DFT results

Mo₃S₄SeTe [Cm], two-dimensional structure, 2 layers; PBE+D3(BJ); hole effective mass (harmonic mean over directions) 1.516 mₑ
K₆MnCl₈ (potassium manganese chloride) [Fm3̄m]; GGA-PBEsol; V/N 31.0 A^3/atom
P2S3 [C2/m]; r2SCAN+D4; formation energy per atom -0.09 eV atom⁻¹ [lab value: P2S3 (phase not stated): formation enthalpy -19.2 kcal/mol (298 K)]
Pb5Se4Te [C2/m], (100) surface, 12.6 Å film; r²SCAN (remark: doubtful: it includes the strain energy of another functional's geometry); surface energy σ 0.42 J/m²
Ge₃Si [R3̄m], (101̄1) surface plane, 10.3 Å film, hydrogen-capped; DFT-LDA; ionisation energy 4.66 eV
2H-molybdenum ditelluride, two-dimensional structure, 1 layer; rev-vdW-DF2 (remark: doubtful); hole effective mass (harmonic mean over directions) 0.707 mₑ
YSc2In2N5 [R3m]; PET-OMat-S (machine-learned potential); C44 77.29 GPa; VRH Poisson's ratio 0.264
willemite-II Si3N4 [I-43d], Se substituting for N, 1 in 16; GGA-PBEsol (remark: doubtful); total magnetization of the cell 0.124 μ_B; largest single-site spin moment (m_max) 0.005 μ_B
δ-tungsten mononitride [P6̄m2], (112̄0) surface plane, 11.5 Å film; SevenNet-l3i5 (machine-learned potential); surface energy σ 1.64 J/m²
Sc2InN3 [I4/mmm], (110) surface, 4.5 Å film; DFT-LDA; surface energy σ 1.25 J/m²
NaLaTi₂O₆ (sodium lanthanum titanate) [I4̄2m], substitutional calcium impurity at the sodium site (CaNa), 1 in 4; TPSS (remark: doubtful); total magnetization of the cell 0.003 μ_B; largest single-site spin moment (m_max) 0.000 μ_B
InGaZnO4 [R3m], Cd substituting for Ga, 1 in 4; DFT-LDA (remark: doubtful: the moment doesn't fit the electron count, so bands are partly filled on this k-mesh); total magnetization of the cell 0.788 μ_B; largest single-site spin moment (m_max) 0.118 μ_B
WMo₂ intermetallic [Fmmm], (001) surface plane, 20.0 Å film; LDA (VWN); mean density of states in a window of roughly ±0.2 eV centred on E_F 0.730 states/eV per atom
rock-salt scandium nitride [Fm3̄m], (001) surface plane, 6.8 Å film; GGA-PBE; mean nearest-neighbor separation 2.204 Å; z_max − z_min of the slab's atomic positions 4.426 Å; minimum atomic pair distance r_min 2.194 Å
orthorhombic platinum silicide, (001) surface plane, 8.9 Å film; rev-vdW-DF2 (remark: doubtful: it includes the strain energy of another functional's geometry); surface energy σ 1.73 J/m²
L10 CoPt [P4/mmm], (110) surface plane, 11.3 Å film; GGA-PBEsol; electron work function 5.21 eV
TiSTe [P3m1], two-dimensional structure, 3 layers; PBE+D3(BJ); cleaving energy 0.58 J/m²
InAs, (110) film, about 9 Å thick, with Sb for the outermost As; PBE+D3(BJ); calculated electronic band gap 0.64 eV
beta-bismuth monoiodide, substitutional silicon impurity at the bismuth site (SiBi) (3-fold site), 1 in 12; r2SCAN+D3(BJ); total magnetization of the cell 0.999 μ_B; largest single-site spin moment (m_max) 0.196 μ_B
CrOCl (chromium(III) oxychloride) [Pmmn], two-dimensional structure, 2 layers; rev-vdW-DF2; ionisation energy 5.80 eV
MnIrB4 [Pmm2], (110) surface, 4.8 Å film; GGA-PBE (remark: doubtful); mean nearest-neighbor separation 1.806 Å; z_max − z_min of the slab's atomic positions 3.072 Å; minimum atomic pair distance r_min 1.651 Å
Ni₂Cu₃ intermetallic [C2/m], (001) surface plane, 12.1 Å film; r²SCAN (remark: doubtful: it includes the strain energy of another functional's geometry); surface energy σ 2.52 J/m²
MgZn4O5 [Imm2]; MACE-MPA-0 (machine-learned potential); polycrystalline shear modulus in the Voigt-Reuss-Hill approximation 42.64 GPa; Hill-averaged Young's modulus 115.0 GPa; VRH Poisson's ratio 0.349
AlCl₃ (aluminium chloride) [C2/m], substitutional zinc impurity at the aluminum site (ZnAl), under -1.5% of biaxial strain in the (001) plane, 25% Zn; r²SCAN; total magnetization of the cell 1 μ_B; largest single-site spin moment (m_max) 0.116 μ_B